{"formula": "Sr(OH)2·H2O", "sg": "Pmc2_1, orthorhombic", "xc": "DFT-HSE06", "theoretical least direct gap [eV]": 6.36}